formula & symmetry & system & functional & remark & result \\
\hline
orthorhombic BiLiCl₂Br₂ & No. 65 & two-dimensional crystal, thickness of 2 layers & PBE+D3(BJ) & - & mean distance to the closest neighbouring atom 2.664 Å; thickness excluding van der Waals radii 9.173 Å; average spacing between adjacent layers 5.005 Å \\
Mg2CdZnO4 & P4mm & (110) surface, 8.8 Å film & DFT-PBEsol & - & mean distance to the closest neighbouring atom 2.094 Å; slab thickness between the outermost nuclei 7.085 Å; min. internuclear distance 2.022 Å \\
hexagonal AlNbTiC & No. 186 & (112̄0) surface, d_slab = 6.2 Å & DFT-PBE & - & mean distance to the closest neighbouring atom 2.225 Å; slab thickness between the outermost nuclei 4.577 Å; min. internuclear distance 2.017 Å \\
hexagonal tantalum mononitride & No. 189 & (101̄0) surface, d_slab = 16.6 Å & DFT-PBE & - & mean distance to the closest neighbouring atom 2.090 Å; slab thickness between the outermost nuclei 14.71 Å; min. internuclear distance 2.047 Å \\
RhMnS4 & P21/c & (010) surface, 5.5 Å film & DFT-PBEsol & doubtful & mean distance to the closest neighbouring atom 2.204 Å; slab thickness between the outermost nuclei 4.009 Å; min. internuclear distance 2.173 Å \\
orthorhombic indium(II) selenide & No. 58 & (001) surface, d_slab = 12.4 Å & DFT-PBEsol & - & mean distance to the closest neighbouring atom 2.659 Å; slab thickness between the outermost nuclei 16.96 Å; min. internuclear distance 2.657 Å \\
zinc telluride & - & (110) surface, d_slab = 15.0 Å & DFT-PBEsol & - & mean distance to the closest neighbouring atom 2.599 Å; slab thickness between the outermost nuclei 13.25 Å; min. internuclear distance 2.571 Å \\
tetragonal SnSiO₄ & No. 113 & (100) surface, d_slab = 8.9 Å & DFT-PBEsol & - & mean distance to the closest neighbouring atom 1.769 Å; slab thickness between the outermost nuclei 8.746 Å; min. internuclear distance 1.643 Å \\
tetragonal NbTiO₄ & No. 119 & (100) surface, d_slab = 5.9 Å & DFT-PBEsol & - & mean distance to the closest neighbouring atom 1.900 Å; slab thickness between the outermost nuclei 4.540 Å; min. internuclear distance 1.796 Å \\
chalcopyrite copper gallium selenide & No. 122 & (110) surface, d_slab = 7.8 Å & DFT (LDA) & - & mean distance to the closest neighbouring atom 2.332 Å; slab thickness between the outermost nuclei 6.561 Å; min. internuclear distance 2.281 Å \\
rutile stannic oxide & - & (001) surface, d_slab = 4.9 Å & DFT-PBE & - & mean distance to the closest neighbouring atom 1.988 Å; slab thickness between the outermost nuclei 3.450 Å; min. internuclear distance 1.972 Å \\
hexagonal PtLi & No. 187 & (112̄0) surface, d_slab = 6.9 Å & DFT-PBE & - & mean distance to the closest neighbouring atom 2.612 Å; slab thickness between the outermost nuclei 6.116 Å; min. internuclear distance 2.519 Å \\
orthorhombic Zr₃Hf₂N₅ & No. 71 & (010) surface, d_slab = 6.8 Å & DFT-PBEsol & - & mean distance to the closest neighbouring atom 2.193 Å; slab thickness between the outermost nuclei 4.745 Å; min. internuclear distance 2.121 Å \\
monoclinic Pd₂GeSi & No. 11 & (010) surface, d_slab = 3.5 Å & DFT-PBEsol & - & mean distance to the closest neighbouring atom 2.392 Å; slab thickness between the outermost nuclei 3.002 Å; min. internuclear distance 2.355 Å \\
orthorhombic TiHf₂C₃ & No. 71 & (010) surface, d_slab = 4.5 Å & DFT-PBEsol & - & mean distance to the closest neighbouring atom 2.149 Å; slab thickness between the outermost nuclei 2.292 Å; min. internuclear distance 2.071 Å \\
cubic NiAsSe & No. 198 & (001) surface, d_slab = 5.9 Å & DFT-PBE & - & mean distance to the closest neighbouring atom 2.366 Å; slab thickness between the outermost nuclei 4.431 Å; min. internuclear distance 2.319 Å \\